Simulation summary

NiSi2/Si (type A, 1/3 P in plane 2, doping 3 × 10²⁰ cm⁻³) by LDA -> electron barrier Φe -0.110 eV, work of separation W_sep 2.52 J m-2, Fermi level depth in the slab's bands 0.11 eV, log₁₀ ρc,p -8.38 Ω cm²
Rh/2-layer MgSe/InP(110) stack by PBE -> electron barrier Φe 0.743 eV, log₁₀(midgap DOS) 13.00 per eV and cm², work of separation W_sep 0.928 J m-2
Ti on 3-plane ZnS on GaP(110) by PBE -> electron barrier Φe 1.56 eV, log₁₀(midgap DOS) 13.00 per eV and cm², work of separation W_sep 0.946 J m-2, pinning factor S 0.20
Rh/2-layer ZnSe/GaP(110) stack by LDA -> electron barrier Φe 1.76 eV, log₁₀(midgap DOS) 13.30 per eV and cm², work of separation W_sep 1.09 J m-2, pinning factor S 0.17
Sc3Si5 contact to 3 × 10²⁰ cm⁻³ doped Si with 1/3 monolayer of Al in atomic plane 1 by PBEsol interface lineup with HSE06 bulk band edges including spin-orbit coupling -> electron barrier Φe 0.577 eV
Y3Si5/Si junction with Sc-first stacking and 1/3 of plane 1 occupied by In at a doping level of 2.5 × 10²⁰/cm³ by r²SCAN -> electron barrier Φe 0.339 eV, Fermi level depth in the slab's bands 0.00 eV, log₁₀ ρc,p -8.53 Ω cm²